## FrAuH3 (space group I4/mmm)
r2SCAN shifted to the HSE06 gap results
long-wavelength refractive index: 2.00
electronic part of the relative permittivity (ε_el): 4.01
589 nm refractive index: 2.09
optical birefringence (λ → ∞): 0.094
birefringence at a wavelength of 589 nm: 0.126
Abbe no.: 14

## C13H12F3NO2 (space group P21)
r2SCAN+rVV10 shifted to the HSE06 gap results
long-wavelength refractive index: 1.68
electronic part of the relative permittivity (ε_el): 2.84
589 nm refractive index: 1.72
optical birefringence (λ → ∞): 0.221
birefringence at a wavelength of 589 nm: 0.266
Abbe no.: 23

## ScH₂Cl (space group R3̄m)
r2SCAN+rVV10 shifted to the HSE06 gap results
long-wavelength refractive index: 2.86
electronic part of the relative permittivity (ε_el): 8.16
589 nm refractive index: 2.28
optical birefringence (λ → ∞): 0.848
birefringence at a wavelength of 589 nm: 0.108
photon energy at which the direct absorption coefficient reaches 1 μm⁻¹: 0.92 eV

## K₂UTiO₆ (space group Fm3̄m)
r2SCAN shifted to the HSE06 gap results
long-wavelength refractive index: 2.18
electronic part of the relative permittivity (ε_el): 4.76
589 nm refractive index: 2.27
Abbe no.: 17
photon energy at which the direct absorption coefficient reaches 1 μm⁻¹: 4.04 eV
calculated optical absorption onset relative to E_g: 0.50 eV

## Gd₃Fe₄AmO₁₂ (space group Pm)
r2SCAN+U shifted to the HSE06 gap results
long-wavelength refractive index: 2.13
electronic part of the relative permittivity (ε_el): 4.53
589 nm refractive index: 2.18
optical birefringence (λ → ∞): 0.029
birefringence at a wavelength of 589 nm: 0.035
Abbe no.: 29

## KCmSiS4 (space group P21)
r2SCAN+rVV10 shifted to the HSE06 gap results
long-wavelength refractive index: 2.19
electronic part of the relative permittivity (ε_el): 4.78
589 nm refractive index: 2.27
optical birefringence (λ → ∞): 0.086
birefringence at a wavelength of 589 nm: 0.103
Abbe no.: 20

## Cs3PO3F2 (space group Fmm2)
r2SCAN shifted to the HSE06 gap results
long-wavelength refractive index: 1.57
electronic part of the relative permittivity (ε_el): 2.47
589 nm refractive index: 1.58
optical birefringence (λ → ∞): 0.007
birefringence at a wavelength of 589 nm: 0.008
Abbe no.: 72

## SrPuO4 (space group C2/m)
r2SCAN shifted to the HSE06 gap results
long-wavelength refractive index: 2.53
electronic part of the relative permittivity (ε_el): 6.38
589 nm refractive index: 3.05
optical birefringence (λ → ∞): 0.385
birefringence at a wavelength of 589 nm: 1.123
photon energy at which the direct absorption coefficient reaches 1 μm⁻¹: 2.18 eV

## K₂U₂VSe₆ (space group C2/m)
r2SCAN+rVV10 shifted to the HSE06 gap results
long-wavelength refractive index: 2.77
electronic part of the relative permittivity (ε_el): 7.70
589 nm refractive index: 2.08
optical birefringence (λ → ∞): 0.992
birefringence at a wavelength of 589 nm: 2.344
photon energy at which the direct absorption coefficient reaches 1 μm⁻¹: 1.85 eV

## Na₃Y₃NpS₈ (space group R3̄m)
r2SCAN shifted to the HSE06 gap results
long-wavelength refractive index: 2.14
electronic part of the relative permittivity (ε_el): 4.58
589 nm refractive index: 2.22
optical birefringence (λ → ∞): 0.146
birefringence at a wavelength of 589 nm: 0.174
Abbe no.: 18

## C₅H₄NO₃PSn (space group P2₁/c)
r2SCAN+rVV10 shifted to the HSE06 gap results
long-wavelength refractive index: 1.80
electronic part of the relative permittivity (ε_el): 3.22
589 nm refractive index: 1.84
optical birefringence (λ → ∞): 0.201
birefringence at a wavelength of 589 nm: 0.219
Abbe no.: 24

## YBiCu₂O₂Se₂ (space group P4mm)
r2SCAN shifted to the HSE06 gap results
long-wavelength refractive index: 2.95
electronic part of the relative permittivity (ε_el): 8.72
589 nm refractive index: 3.27
optical birefringence (λ → ∞): 0.090
birefringence at a wavelength of 589 nm: 0.034
photon energy at which the direct absorption coefficient reaches 1 μm⁻¹: 1.45 eV